Task: estimate the rVV10 result for In2Ga2STe3 in Pm, no. 6.
Answer: cell volume per atom 32.0 Å^3/atom